DFT results

At the GGA-PBEsol level, Y6Sc2CN (space group P4/mmm) (on the lattice of Y6Ga2CN) shows a density of states within about 0.2 eV of the Fermi level of 1.302 states/eV per atom.
According to r²SCAN, Fe13Ga3 (space group Amm2) (at 5 GPa) has a volume of 12 Å³/atom.
At the vdW-DF-cx level, RhPd3 (space group C2/m) shows a density of states within about 0.2 eV of the Fermi level of 2.022 states/eV per atom and a mean Fermi velocity of 2.474 10⁵ m/s.
According to DD-r2SCANH, Cs2NaCoC6N6 (space group Fm-3m) (+3.6% biaxial strain in the (001) plane, other dimensions held) has a computed smallest direct gap of 9.960 eV.
At the M08-HX level, CdZn5STe3Se2 (space group Pm) (on the lattice of MgZn5STe3Se2) shows a computed band gap of 4.1 eV.
According to r²SCAN, Hf3TiC2S2 (space group P-3m1) (+1.2% biaxial strain in the (0001) plane) has a strain normal to the (0001) plane of -0.707 %.
According to r²SCAN, KTlBiH (space group P3m1) (on the lattice of KInBiH) has a shear modulus (Hill average) of 11.06 GPa, a Young's modulus (Hill average) of 28.17 GPa, an elastic constant C11 of 54.31 GPa, an elastic constant C12 of 23.90 GPa, an elastic constant C13 of 11.20 GPa and an elastic constant C33 of 18.64 GPa.
At the r²SCAN level, Ba2TiSnO6 (space group Fm-3m) shows a volume of 13 Å³/atom.
At the PET-OMat-S (machine-learned potential) level, MnCoPd2Ni2 (space group P2/m) shows a volume of 13 Å³/atom.
At the mBEEF level, Pb2MgSbP (space group Cmc21) shows a computed band gap of 0.4 eV.
At the GGA-PBEsol level, NiAl4 (space group I4/m) (-2.4% biaxial strain in the (001) plane) shows a density of states within about 0.2 eV of the Fermi level of 0.417 states/eV per atom, an energy relative to the unstrained cell of 10.93 meV/atom and a mean in-plane stress, positive in tension of -5.391 GPa.
According to MS0, Zr3PO (space group R-3) has a volume of 17 Å³/atom.
According to SevenNet-l3i5 (machine-learned potential), Ir3PdCu2 (space group P4mm) has a lowest optical phonon at the zone centre (negative if imaginary) of 53.15 cm⁻¹.
According to PBEsol+SOC, MnCo5Sb (space group P4/mmm) has a magnetic moment of 0.0 μB/atom.
At the PET-MAD-S 1.6 (machine-learned potential) level, Ti4Ru6Bi2SbAs (space group Cm) (-3% biaxial strain in the (001) plane, other dimensions held) shows an energy relative to the unstrained cell of 41.91 meV/atom and a mean in-plane stress, positive in tension of -14.15 GPa.
At the HSE06+BSE level, C6H12N2Te4 (space group P-1) shows a median energy of the optical transitions of 4.091 eV.
At the vdW-DF3-opt1 level, vacancy-ordered double perovskite Cs2PtCl6 (space group Fm-3m) (+1.6% uniaxial strain along [110], other dimensions held) (remark: doubtful) shows an electron effective mass of 0.74 m_e.
At the rev-vdW-DF2 level, ordered WS1.5Se0.5 (space group Cm) (+1.2% biaxial strain in the (100) plane) shows a hole mass (harmonic mean over directions) of 0.688 m_e, an energy relative to the unstrained cell of 4.245 meV/atom and a mean in-plane stress, positive in tension of 3.103 GPa.
At the GGA-PBEsol level, Ni3Ag2Cu2 (space group C2/m) shows a mean distance from the Ni site to its 12 nearest neighbours of 2.597 Å.
At the HSE level, Ni2Cu4Al (space group R3m) shows a density of states within about 0.2 eV of the Fermi level of 0.271 states/eV per atom and a largest spin moment on one atom of 1.095 μB.
According to rev-vdW-DF2, PF3 (space group Ama2) has an electron effective mass of 2.12 m_e.
According to BEEF-vdW, AlNi7 (space group P2/m) has a volume of 11 Å³/atom.
At the PET-OMAD-S (machine-learned potential) level, NaBiS2 (space group Cm) shows a volume of 24 Å³/atom.
At the WC level, In2AgSb (space group Amm2) (remark: doubtful) shows a density of states within about 0.2 eV of the Fermi level of 0.302 states/eV per atom.
At the GGA-PBEsol level, Fe2Pt3Cu2 (space group C2/m) shows a formation energy of -0.1 eV/atom.
At the evGW@r2SCAN level, MgCdZn4O6 (space group P3) (+1.5% biaxial strain in the (0001) plane) shows a computed smallest direct gap of 3.276 eV.
According to GGA-PBEsol, Fe2Co3 (space group P3m1) (-1% uniaxial strain along [0001]) (remark: doubtful) has a magnetic moment of 1.9 μB/atom.
According to N12, Pd7Ni3 (space group C2/m) has a computed band gap of 0.0 eV.
At the MS2 level, Ba3GeO5 (space group P-43m) shows a formation energy of -2.5 eV/atom.
At the HSE level, Fe6IrGa (space group R-3m) shows a volume of 13 Å³/atom.
At the r²SCAN level, Rb3TeO3F3 (space group R3) shows a volume of 19 Å³/atom.
According to r2SCAN+rVV10, C8H4Cr2Se8P2 (space group Cmce) has an electron effective mass of 1.14 m_e.